DFT results

1. CsCl-type HK, -2.4% biaxial strain in the (001) plane: PBEsol static k value 9.5
2. LiLa2CuO2Se2 (P-4m2): PBEsol static k value 18.5
3. NaCdIrH6 (F-43m), on the lattice of NaMgIrH6: r2SCAN static k value 14.5
4. Cd₂MgSe₆Zn₃ (P1): PBEsol (remark: doubtful) static k value 10.1
5. AlInN₂ (P4̄m2): N12 (remark: doubtful) static k value 10.8
6. Cu₂LuO₂S₂Sc (P4mm): PBEsol+U+D3(BJ)-ATM static k value 24.1
7. LiPbRhTi (F4̄3m), at 2.5 GPa: r2SCAN static k value 33.7
8. scheelite-type LuO₄V (I4₁/a), -0.5% biaxial strain in the (110) plane: PBEsol static k value 16.8
9. O₃PdSr (C2/m): r2SCAN static k value 16.3
10. BaCa2As2 (P-3m1), on the lattice of BaCa2P2: PBEsol (remark: doubtful) static k value 14.7
11. Ca₂S₂Se (C2/m): r2SCAN (remark: doubtful) static k value 52.5
12. AgBr₂Na (R3̄m): PBEsol static k value 9.5
13. BC₄CuN₄ (P4̄3m), -1.2% biaxial strain in the (111) plane: PBEsol static k value 3.4
14. BaIO₆Tl (P312): r2SCAN+D3(BJ)-ATM static k value 11.8
15. AuBiCs₂ (Cmcm): PBEsol (remark: doubtful) static k value 13.7
16. Br₂CdCl₂Rb₂ (I4/mmm): r2SCAN static k value 7.9
17. Ba₃S₄Sn (Pmm2), at 4 GPa: PBEsol (remark: doubtful) static k value 17.9
18. Mg₂O₈P₂Sr (R3̄): PBEsol static k value 13.1
19. ClH₂LuS₂ (P2₁/m): PBEsol static k value 8.1
20. Al₄BGaP₆ (Cm): r2SCAN static k value 10.3
21. AlInN₄Sc₂ (P2/m): PBEsol static k value 50.4
22. Ga2Al3As5 (Cm), at 1 GPa: PBEsol static k value 12.8
23. CsCd2GaSe4 (I-42m): r2SCAN+D3(BJ)-ATM (remark: doubtful) static k value 11.9
24. CaLaAsS (R3m): PBEsol (remark: doubtful) static k value 23.4